## monoclinic Mg3Na2F8 (C2/m, No. 12)
r²SCAN+rVV10 results
formation energy: -3.60 eV/atom

## trigonal MgCa2O3 (P-3m1, No. 164)
PBE0 results
formation energy: -2.87 eV/atom

## tetragonal Ca2SeS (I-42d, No. 122)
r²SCAN+rVV10 results
formation energy: -2.06 eV/atom

## CdZn4Te4Se (Imm2)
r²SCAN+rVV10 results
formation energy: -0.58 eV/atom